Calculated properties

Formula & Symmetry & Theory & Remark & Calculated VBM–CBM gap [eV] & lab value \\
\hline
β-SnSe & No. 63 & rMGGAC & doubtful: the run may have ended in a false, metastable or unconverged electronic or spin state & 0.3 & SnSe (orthorhombic distorted rock salt): band gap = 0.9 eV (300 K, indirect) \\